Al₃Ga₄P₃Sb₄ [Cm], point defect Te_P (site 1 of 3), on 1 of 9 sublattice sites by HSE → computed electronic gap between occupied and empty levels 0.000 eV
NbK₂FrO₄ [I4̄2m], (100) slab, 13.0 Å slab by PET-MAD-S 1.6 (machine-learned potential) → surface energy γ 0.36 J m-2